Simulation summary

MgNiSn in P42/mnm | r2SCAN meta-GGA | net spin moment: 0.00 μ_B/atom